## W₂CoPt₂Ni [P4mm], on the lattice of Fe2CoPt2Ni
r²SCAN+rVV10 results
net magnetic moment μ: 0.38 Bohr magnetons per atom

## MnFe₄Pt₂Ni [Pm]
DFT-r2SCAN results
net magnetic moment μ: 2.16 Bohr magnetons per atom

## Pb2FeNbO6 [Fm-3m]
MS2 results
remark: not the ground state
net magnetic moment μ: 0.10 Bohr magnetons per atom

## KSmO2 [R-3m], +0.75% uniaxial strain along [11-20]
DFT-HSE06 results
net magnetic moment μ: 1.25 Bohr magnetons per atom

## Co4PdCu [P-6], +1.6% uniaxial strain along [11-20]
DFT-HSE06 results
remark: doubtful: the cells may be in different spin or electronic states, so their differences needn't come from the stated change
net magnetic moment μ: 1.37 Bohr magnetons per atom

## IrCuO₄ [Cmmm]
vdW-DF results
net magnetic moment μ: 0.02 Bohr magnetons per atom

## MnFe₄Pt₃Pd₄ [Pmmm], +4.5% shear strain between [100] and [010]
DFT-PBEsol results
remark: not the ground state
net magnetic moment μ: 1.50 Bohr magnetons per atom

## VAu₄ [I4/m], spins parallel
DFT (LDA) results
net magnetic moment μ: 0.31 Bohr magnetons per atom
lab value: VAu4 (I4/m): saturation moment per atom = 0.2 μB (approximate, one of several experimental values)